At the r2SCAN level, P_As at the Ga core of the 30° Shockley partial dislocation in GaAs (gallium(III) arsenide) in F4̄3m (Burgers vector 1/6⟨112⟩, line along ⟨110⟩, glide plane (111), core structure: glide set, with its core atoms paired along the line, one defect per 16.0 Å of line) (remark: this method missed its lab check in Si) shows a defect–dislocation interaction energy at defect charge q = 0, with attraction counted as positive of 0.07 eV. At the r2SCAN level, S on C's site at the Si core of the basal 90° Shockley partial in SiC in P63mc (4H polytype, Burgers vector 1/3⟨1-100⟩, line along ⟨11-20⟩, glide plane (0001), core structure: glide set, with the single-period reconstruction, one defect per 12.3 Å of line) (remark: this method missed its lab check in Si) shows a defect–dislocation interaction energy at defect charge q = +2, with attraction counted as positive of 1.31 eV and a defect–dislocation interaction energy at defect charge q = 0, with attraction counted as positive of 2.82 eV.